First-principles data

Calculations on a (100)-oriented film of dicobalt germanide (about 7 Å thick, with Ni for the outermost Co) with HSE06 (remark: doubtful: the run may have ended in a false, metastable or unconverged electronic or spin state) yield a work function of 4.53 eV.

With GW (G₀W₀@PBE), we obtain for lanarkite (Pb₂SO₅) a calculated band gap of 4.44 eV.